Compound	Symmetry	Method	Calculated energy gap including spin-orbit interaction [eV]
NaSr2LaTi4O12	P-42m	HSE06	3.39
Au2 Zn1	#139	r2SCAN	0.00
AuTi4N2S	P-6m2	r2SCAN	0.00
Ba1 Ge1 Rh2 Sn1	#107	r2SCAN	0.00